| crystal | case | functional | a_iso(¹¹B) [MHz] | dipolar hyperfine coupling T of ¹¹B (A∥ = a_iso + 2T) [MHz] | boron-11 quadrupole coupling constant (QCC) [MHz] | local spin population from Voronoi analysis [electrons] |
|---|---|---|---|---|---|---|
| hexagonal BN | Si(B)–V(B), at the measured lattice, charge -3, spin 1/2, about C1 symmetry, nucleus: B with 4 N at 1.54 to 1.57 Å, 2.94 Å from the atom with the most spin | DD-PBE0 on HSE06 geometries | 24.3 | 3.04 | 0.29 | 0.024 |